1. (101) surface of α-cristobalite SiO2 with a single-silanol density of 4.9 nm⁻², surface O atom (bonded to H and Si, and to Ge of the adsorbate; donating an H bond to O; level with the adsorbate-free surface's top heavy atom) beside intact adsorbed GeF4, coverage 0.61 per nm²: r2SCAN+rVV10 (remark: at best metastable, as a reacted form is lower) O–H bond length 0.97 angstrom, O–Si bond length 1.67 angstrom, substrate–adsorbate bond distance d(O–Ge) 2.14 angstrom, H-to-acceptor separation in the H bond donated to oxygen 2.23 angstrom